Computed values

amorphous SiO2 with 4.1 OH per nm², band of the Si-O stretch of O bonded to Hf and Si (the lower in wavenumber of 2 such; one mode per cell) at the reacting site after the step O-H* + O-Hf(C5H5)(NMe2)2* → (O)2Hf(C5H5)(NMe2)* + HNMe2 (earlier: HfCp(NMe2)3 binds at O-H and loses NMe2 as HNMe2), 1.5 nm² cell by r²SCAN+rVV10 (remark: one small patch, and a learned potential made the glass; the product may have lower forms) → share of the named motion in the band 59 %
gas-phase ligand exchange Hf(N(CH3)2)3Cp + AlCl3 → Hf(N(CH3)2)3Cl + AlCpCl2 by transition-state theory with Eckart tunneling on PBE0-D3(BJ)//ωB97X-D3(BJ) (remark: not checked against measurements; overstated, as the saddle lies below the reactants; the pair may be trapped as a complex) → log10 of the rate constant in cm³ molecule⁻¹ s⁻¹ (100 °C, high-pressure limit) -9.9, log10 of the rate constant in cm³ molecule⁻¹ s⁻¹ (200 °C, high-pressure limit) -11.2, log10 of the rate constant in cm³ molecule⁻¹ s⁻¹ (300 °C, high-pressure limit) -12.2, log10 of the rate constant in cm³ molecule⁻¹ s⁻¹ (400 °C, high-pressure limit) -12.9
formation of Ni(CH2CHCH2)* and CH2CHCH2* from Ni(CH2CHCH2)2* on the Al/Ni-terminated (110) facet of NiAl already carrying 22.4 Ni adatoms per nm², simulation cell of 0.94 nm² in the surface plane by harmonic transition-state theory on rev-vdW-DF2 (remark: this method missed its lab check on clean surfaces' barriers; the barrier may be too high, as the path starts above the reactants' lowest state; the saddle has no imaginary mode on a rigid slab; the surface itself rearranges; the layer rearranges into a higher form than its reference, and a lower one may exist; the saddle is mainly another motion than the bond's breaking; may be too fast, as any rise to the separated fragments isn't counted) → log10 of the reaction probability per collision from the gas (300 °C) 0.0
Ge(001)-(2×1)-H surface, reaction GeH3(g) + H* → GeH4(g) (abstraction by a radical) at a surface Sn atom next to Ge, 2.56 nm² slab cell by rev-vdW-DF2//r²SCAN+rVV10 (remark: not checked against measurements) → reaction energy (from the separated reactants to the separated products) -1.01 eV, reaction energy (from the separated reactants to the adsorbed products, before desorption) -1.15 eV, desorption energy of the gaseous product 0.14 eV
Al7BN8 [Cm], ruthenium at the aluminum position, ordered alloy, Wyckoff position 4b, coordinated by 4 N at an average distance of 1.90 Å by DD-RSH-CAM → highest stable charge 3 e
antipolar Pbca phase of Hf0.25Zr0.75O2 with 3.12% Ge substitution on the cation sublattice, stress-free, Zr24Hf7GeO64 SQS supercell, one configuration by DFT (LDA) (remark: not checked against measurements) → energy relative to the polar Pca21 phase -3.5 meV per formula unit
ZrO2(-111) (monoclinic, hydroxylated, bridging OH at 4.5 nm⁻²), N atom (bonded to H, C and Si, and to Zr of the surface) of intact adsorbed SiH2(NHtBu)2, adsorbed at an areal density of 0.75/nm² by HSE06 ΔSCF on r²SCAN+rVV10 geometries (remark: its lab check passed, but had no case like this; a bond of the surface opens) → core-level N 1s binding energy (from the vacuum level of the adsorbate-free surface, calibrated to one measured line) 403.06 eV
amorphous ternary oxide containing gallium and zinc in a mole ratio of 2 to 1, Ga atom (bonded to 4 O; 3.86 Å from the defect) at an O vacancy (charge +2; the missing O was bonded to 2 Ga and 1 Zn; nearest metals Zn at 2.2 Å, Ga at 2.9 Å, Ga at 3.4 Å, Ga at 3.4 Å and Zn at 3.4 Å) by DFT (r2SCAN) (remark: not checked against measurements; a learned potential made the glass; includes a lasting rearrangement of the glass; without the cell's charged background, about 0.2 eV higher per unit of positive charge; with the core hole its sign may differ) → initial-state Ga 1s binding-energy shift (relative to its element's mean in the defect-free film) 0.22 eV, initial-state Ga 1s binding-energy shift (relative to the same atom without the defect) -0.09 eV
the gas-phase reaction Mo(MeCp)(CO)(NO) + SiH3NHSiH3 → MoH(N(SiH3)2)(MeCp)(CO)(NO), second reactant: a molecular model of an imide bridge; surface modeled: silicon nitride by ωB97X-D3(BJ) → activation entropy at 298 K and 1 bar (from separated reactants, singlet path) -200.0 J/(mol K), zero-point contribution to the activation enthalpy (from separated reactants, singlet path) -4.8 kJ/mol
wurtzite ZnO with Cd on 8.33% of the cation sites, (0001) film at +1% biaxial strain, one quasi-random Zn44Cd4O48 cell by DFT (LDA) (remark: not checked against measurements) → static permittivity perpendicular to c (at fixed strain) 10.07, static permittivity along c (at fixed strain) 10.84
reaction Ni(EtCp)2(g) + 7 N2H4(g) → Ni(s) + 14 HCN(g) + 16 H2(g) by optB88-vdW//rev-vdW-DF2 (remark: this method missed its lab check, putting depositions too far uphill) → electronic reaction energy 15.12 eV, reaction free energy with each gas at 1 bar (200 °C) -3.94 eV, reaction free energy with each gas at 1 bar (300 °C) -6.99 eV, reaction free energy with each gas at 1 bar (400 °C) -10.08 eV
reaction Hf(NH2)CpCl2* → Hf(NH2)Cl2* + (Cp)* on Hf/N-terminated HfN(100) by r²SCAN+rVV10//rev-vdW-DF2 (remark: this method puts whole depositions too far uphill) → reaction energy (each species adsorbed separately) 0.48 eV
wurtzite BeO [P63mc], tantalum in an interstitial position by r²SCAN with HSE06 band edges (remark: a lower state may be missing; not converged with the cell's size; spin-orbit coupling matters here, and is left out; less sure for a partly filled d or f shell; a charge may not be stable; an unsure finite-size correction; the host's gap may be too narrow) → transition level above valence band (-3/-5) 9.31 eV, transition level below conduction band (-3/-5) 0.26 eV
rhombohedral YOF, lithium at the yttrium position, chemical potentials referenced to the elemental phases by hybrid DFT (HSE06) (remark: a hybrid suits this metal reservoir poorly; not checked against measurements) → formation energy with Fermi level in mid gap 6.00 eV, most stable charge with Fermi level in mid gap -2 e, formation energy with Fermi level at valence band top (charge 0) 8.61 eV, formation energy with Fermi level at valence band top (charge -2) 12.64 eV
GeS2 in the amorphous state, one CH4 molecule, at the limiting aperture of a single model cell, centered 2.3 Å from the closest atom of the undeformed glass, with a nearest contact of 2.63 Å from diffusant H to network S by PBE0-D3(BJ) on r²SCAN+rVV10 geometries (remark: not checked against measurements; a learned potential made the glass; the top is approximate, as no saddle converged) → barrier to permeation (highest point of the easiest path through the glass, relative to the free gas) 0.36 eV, barrier to diffusion (highest point of the easiest path through the glass, relative to the lowest site) 0.71 eV
WS2 stack of 5 layers with layer stacking AbA BcB CaC AcA BaB, sites lettered from the bottom, bottom-up stacking notation, uppercase anions by rev-vdW-DF2 (remark: not checked against measurements; this method probably binds layers somewhat too strongly) → interlayer binding energy (per interface) 22.63 meV/Å²
reaction Pt(CH3)3(Cp)* → Pt(CH2)(CH3)2(Cp)* + H* on Si-terminated PtSi(011) (axes b < a < c) precovered with 2.5 H per nm², simulation cell of 1.58 nm² in the surface plane by RPBE//rev-vdW-DF2 (remark: the reactant is unbound in this method, so this means little) → activation barrier from the adsorbed reactant 1.24 eV
bare, unpassivated (0001) surface of the α polymorph of Al2O3, surface O atom (bonded to 3 Al, and to Ta of the adsorbate; level with the adsorbate-free surface's top heavy atom; one of 3 alike) beside intact adsorbed TaF5, adsorbed at an areal density of 0.73/nm² by r²SCAN on r²SCAN+rVV10 geometries → Bader charge of O (ground state) -1.56 e, Bader charge of O (with the core hole, counting its charge) -0.92 e, range of the initial-state O 1s shifts over the like atoms (highest less lowest) 0.36 eV
bare Mo(110), C atom (bonded to 3 H and C; one of 3 alike) of intact adsorbed tBuOH, coverage 0.89 per nm² by RPBE ΔSCF on r²SCAN+rVV10 geometries (remark: its lab check passed, but had no case like this) → core-level C 1s binding energy (from the Fermi level, calibrated to one measured line) 284.93 eV
zinc blende GaN with Be on 25% of the cation sites and Zr on 25% of the cation sites, stress-free, one quasi-random Ga24Be12Zr12N48 cell by DFT (r2SCAN) (remark: not checked against measurements) → energy relative to the wurtzite phase 85.1 meV per formula unit
solid Sc(thd)3, molecular crystal in C2/c with Z = 4 in the primitive cell, ordered approximant of a disordered structure by r²SCAN-D4//rev-vdW-DF2 (remark: the same calculation in rev-vdW-DF2 missed its lab check on differences between like compounds; melting and decomposition are ignored; this method overstates metal-organics' vapor pressures, on average over tenfold) → log10 of the vapor pressure in Pa (25 °C) -3.3, log10 of the vapor pressure in Pa (125 °C) 2.7, log10 of the vapor pressure in Pa (175 °C) 4.6, log10 of the vapor pressure in Pa (225 °C) 6.2, sublimation temperature at a vapor pressure of 1 Torr 386 K
amorphous ternary oxide containing indium and gallium in a mole ratio of 3 to 1, In atom (bonded to 7 O at 2.08 to 2.64 Å), melt-quench model no. 8, without defects by LAK on r²SCAN geometries (remark: such values missed their lab check, which had only other elements; a learned potential made the glass) → quadrupole coupling C_Q of ¹¹⁵In -135 MHz
amorphous In-Ga-Zn-O (In:Ga:Zn = 1:3:6), O atom (of those within 4 Å) whose 1s level changes most at an O vacancy (charge 0) by r²SCAN with a full core hole (remark: such values missed their lab check; a learned potential made the glass; some sites may ionize in a larger cell; some sites include a lasting rearrangement of the glass) → shift of the onset of the O K-edge absorption (relative to the same atom without the defect, mean over 33 sites) -0.29 eV, shift of the onset of the O K-edge absorption (relative to the same atom without the defect, lowest of 33 sites) -0.85 eV, shift of the onset of the O K-edge absorption (relative to the same atom without the defect, highest of 33 sites) 0.29 eV, scatter (1σ) of the shift of the onset of the O K-edge absorption (over 33 sites) 0.27 eV, shift of the onset of the O K-edge absorption (relative to the same atom without the defect, mean over the 3 sites where it's bonded to 1 Ga and 2 Zn) -0.27 eV
amorphous In-Ga-Zn-O (In:Ga:Zn = 1:3:2), O atom (bonded to 1 In, 1 Ga and 2 Zn; 2.78 Å from the defect) at interstitial H (charge -1; as H on metal; nearest metals Ga at 1.6 Å, Zn at 2.3 Å, Zn at 2.4 Å, Ga at 2.7 Å and Zn at 3.1 Å) by HSE06 on r²SCAN geometries (remark: such values missed their lab check; a learned potential made the glass; usually not the lowest form at this charge) → quadrupole coupling C_Q of ¹⁷O -1.82 MHz
missing O atom near the interface of a SiO2 film on Si(001), 5.9 Å into the amorphous SiO2 from interface 1, total charge +1, reaction: Si-H-Si → Si-Si + H on a nearby anion by HISS (remark: one path at one site in one model; not checked against measurements) → forward barrier 2.40 eV, reverse barrier 1.94 eV, reaction energy (final less initial state) 0.46 eV
wurtzite-phase Al0.75Y0.25N (0001) layer between two grounded Zr-terminated ZrB2 (0001) contacts, ZrB2 of AlB2 structure type constrained to the film's in-plane cell, ordered alloy 8 cationic layers thick with minority cations along zigzag chains, one domain, sharp interfaces by PBEsol on r²SCAN+rVV10 geometries (remark: the same calculation in HSE06 missed its lab check; the electrode is strained by up to 5.6%; carriers spilled into the film in r2SCAN+rVV10, so barriers and fields reflect a pinned band edge, not the interface) → electron barrier (interface that the polarization points away from) -0.74 eV, electron barrier (interface that the polarization points toward) 1.19 eV, hole barrier (interface that the polarization points away from) 3.45 eV, hole barrier (interface that the polarization points toward) 1.52 eV
rutile SnO2 [P42/mnm], Al on Sn's site next to N on O's site, charge -1, spin 1/2, about C2v symmetry, nucleus: Al with 5 O at 1.92 to 1.97 Å and 1 N at 2.03 Å, part of the defect, 2.03 Å from the atom with the most spin by hybrid DFT (HSE06) → quadrupole coupling eQVzz/h of ²⁷Al 4.00 MHz, field-gradient asymmetry η 0.62, net spin on the atom (in its Voronoi cell) -0.005 electrons, net s spin on the atom (in its PAW sphere) -0.003 electrons, net p spin on the atom (in its PAW sphere) -0.004 electrons, net d spin on the atom (in its PAW sphere) -0.001 electrons
amorphous ternary oxide containing indium and zinc in a mole ratio of 2 to 1, In atom (bonded to 5 O; to 6 O without the defect; 2.83 Å from the defect) at interstitial H (charge +1; as a hydroxyl; nearest metals Zn at 2.4 Å, In at 2.6 Å, In at 2.8 Å, In at 2.9 Å and In at 3.0 Å) by DFT (r2SCAN) (remark: such values missed their lab check, which had only other elements; a learned potential made the glass; the structure isn't a minimum in HSE06) → quadrupole coupling C_Q of ¹¹⁵In -62 MHz, field-gradient asymmetry η 0.59
aqueous oxidation of a corner Si(OH)-Si linkage in an H-terminated 10-atom Si cluster that represents the (111) surface, by the ClO⁻ ion, oxidation in a single elementary step, 1 molar etchant, 3 more waters included explicitly by r²SCAN-D4/SMD//B3LYP-D4 (remark: this method missed its lab check; the change with temperature is unreliable; only the oxidant's O transfer was searched, and its Cl transfer may be much faster) → log10 of the Eyring rate per bond in s⁻¹ (80 °C, 1 mol/L of etchant) 5.9
H-Ge(100) surface (2×1, 1 H on each dimer atom), etch step (*Ge)2(*GeH)GeCl + HCl(g) → (*Ge)2GeCl2 + *GeH2 (HCl breaking the Ge-Ge dimer bond), periodic slab with a lateral area of 1.28 nm² by r²SCAN+rVV10 (remark: not checked against measurements) → adsorption energy before reaction (negative if bound) -0.27 eV, reaction energy (from the separated reactants to the product) -0.11 eV, reaction energy (from the separated reactants to the product, at the best site found) -0.48 eV
aqueous conversion of [Pb(H2PO4)2(H2O)3] (roughly square pyramidal, singlet, ligand bound by 2 phosphoryl O, protonated at phosphoryl O ×4) to [Pb(H2PO4)2(H2O)2] (seesaw, singlet, ligand bound by 2 phosphoryl O, protonated at phosphoryl O ×4), balanced by liquid water; ligand, in any protonation state: phosphate by LC-ωPBE-D3(BJ)/SMD//B3LYP-D4 with no outer waters (remark: not checked against measurements) → standard Gibbs energy change at 25 °C -14.9 kJ/mol
Mo_6 on clean monoclinic WO3(001), most stable structure located, not reacted with the substrate by DFT (PBEsol) (remark: the same calculation in r2SCAN+rVV10 missed its lab check; an atom lies within the surface; includes the cost of raising sunken adatoms to the surface; rests on an intact structure that is metastable against reacting with the surface) → binding energy per atom against isolated adatoms (positive if bound) -0.43 eV, energy to detach one atom as an isolated adatom -0.26 eV